- fcc Au (111) contact on cubic SrCl2 (111): r2SCAN+rVV10 with HSE06 band edges (remark: this method failed a lab check: a barrier's change between two metals on one substrate) electron barrier 3.44 eV, hole barrier 3.21 eV
- cubic AuZn (110) contact on cubic La2O3 (110): r2SCAN+rVV10 with HSE06 band edges (remark: this method failed a lab check: a barrier's change between two metals on one substrate) electron barrier 1.86 eV, hole barrier 3.05 eV
- hexagonal NbN (10-11) contact on zircon-type TaBO4 (100): r2SCAN+rVV10 with HSE06 band edges (remark: this method failed a lab check: a barrier's change between two metals on one substrate) electron barrier 1.20 eV, hole barrier 4.10 eV
- cubic TiW (100) [bcc (100)] contact on 6H SiC (10-10): r2SCAN+rVV10 with HSE06 band edges (remark: this method failed a lab check: a barrier's change between two metals on one substrate) electron barrier 1.35 eV, hole barrier 1.56 eV
- Zr deposited on BeTe (110): r2SCAN with HSE06 band edges (remark: this method failed a lab check: a barrier's change between two contacts on one III–V crystal; this method failed a lab check: a barrier's change between two nitrides or other such compounds on Si or Ge) electron barrier 1.29 eV, hole barrier 1.12 eV
- Fm-3m TaC(100) on Fm-3m Rb2O(100): r2SCAN+rVV10 with HSE06 band edges (remark: this method failed a lab check: a barrier's change between two metals on one substrate) electron barrier 2.11 eV, hole barrier 0.639 eV
- Cr deposited on BeTe (110): r2SCAN with HSE06 band edges (remark: this method failed a lab check: a barrier's change between two contacts on one III–V crystal; this method failed a lab check: a barrier's change between two nitrides or other such compounds on Si or Ge) electron barrier 1.10 eV, hole barrier 1.30 eV
- tetragonal FePt (101) contact on rhombohedral Sr3P2O8 (0001): r2SCAN+rVV10 with HSE06 band edges (remark: this method failed a lab check: a barrier's change between two metals on one substrate) electron barrier 3.37 eV, hole barrier 4.16 eV